DFT (r2SCAN) predicts that CoTeSe (Pmn2<sub>1</sub>) has a formation energy per atom of -0.24 eV/atom.
r²SCAN+U gives CoMnO(AsO<sub>4</sub>) (C2/c) an atomic volume of 11.7 Å3/atom.
DFT (r2SCAN) gives Ti<sub>4</sub>MoBeTe<sub>2</sub> (I4/mcm) a formation energy per atom of -0.33 eV/atom.
hybrid DFT (HSE06) predicts that PtThO (I4<sub>1</sub>/amd) has a calculated electronic band gap of 0.00 eV.
DFT (r2SCAN) gives Ca<sub>5</sub>Ti<sub>2</sub>N<sub>6</sub> (Cm) a formation energy per atom of -1.41 eV/atom.
DFT-PBE gives LaCoC (P4<sub>2</sub>/mmc) an atomic volume of 17.4 Å3/atom.
DFT (r2SCAN) predicts that Sc<sub>2</sub>MgAl (Fm-3m) has a mass per unit volume of 2.83 g/cm³, a decomposition energy ΔE<sub>d</sub> (compound minus competing phases) of -20 meV/atom, a cohesion energy of 3.64 eV/atom and a density of states at the Fermi level of 0.60 per eV per atom.
hybrid DFT (HSE06) gives NaLi2Mg3N3 (I-4m2) a calculated smallest direct gap of 2.92 eV.
DFT (r2SCAN) gives KPtGa<sub>2</sub> (R-3m) a net spin moment of 0.00 μB/atom.
hybrid DFT (HSE06) gives BaGeBr<sub>4</sub> (P2<sub>1</sub>) a calculated smallest direct gap of 4.14 eV.
DFT (r2SCAN) gives Na2LiPO4 (Pna21) an atomic volume of 11.9 Å3/atom.
DFT (r2SCAN) gives AuRhO<sub>2</sub> (R-3m) a calculated smallest direct gap of 1.49 eV.
DFT (r2SCAN) gives Sr2CoRuO6 (P-1) a mass per unit volume of 6.00 g/cm³, a decomposition energy ΔE<sub>d</sub> (compound minus competing phases) of 6 meV/atom and a cohesion energy of 5.25 eV/atom.
DFT-PBE gives chalcopyrite CdSnAs<sub>2</sub> a formation energy per atom of -0.14 eV/atom. Measurements on it find a formation enthalpy of -60.7 kJ/mol, or -0.157 eV/atom.
DFT (r2SCAN) predicts that Sc<sub>4</sub>MgH<sub>6</sub> (I4/mmm) has an atomic volume of 11.7 Å3/atom.
hybrid DFT (HSE06) predicts that anti-Ruddlesden-Popper Ba<sub>4</sub>Sb<sub>2</sub>O has a formation energy per atom of -1.68 eV/atom.